amorphous mixed oxide of indium, gallium and zinc in the atomic proportions 2:1:1, nearest metal to an H on metal at an O vacancy holding one H (charge -1; with two electrons trapped on metals) / LAK ΔSCF on r²SCAN geometries (remark: not checked against measurements; a learned potential made the glass; most sites may ionize in a larger cell; some sites include a lasting rearrangement of the glass; most sites are probably less stable than at charge +1) / 1σ spread of the In 3d core-level binding-energy shift over 10 sites where that atom is In: 0.20 eV / 1σ spread of the Zn 2p core-level binding-energy shift over 13 sites where that atom is Zn: 0.29 eV
amorphous mixed oxide of indium, gallium and zinc in the atomic proportions 4:2:3, metal atom (of those within 4 Å) whose 1s level changes most at interstitial H (charge +1) / r²SCAN ΔSCF (remark: not checked against measurements; a learned potential made the glass; some sites aren't minima in HSE06; some sites include a lasting rearrangement of the glass) / 1σ spread of the In 3d core-level binding-energy shift over 10 sites where that atom is In: 0.30 eV